DFT results

formula, system, theory, remark, ΔEB(Ti 2p3/2) relative to the substrate line [eV]
bare (001) surface of C54-TiSi2, "surface Ti atom (bonded to 8 Si, and to Cl of the adsorbate; 0.1 Å above the adsorbate-free surface's top heavy atom) beside reacted ClF3 (split into Cl (on Ti) and 3 × F (on Ti)), at a coverage of 0.64/nm²", PBEsol ΔSCF on r2SCAN+rVV10 geometries, "its lab check passed, but had no case like this; the thin slab distorts; the surface is metastable, as it has a lower form; other products may be lower", 0.89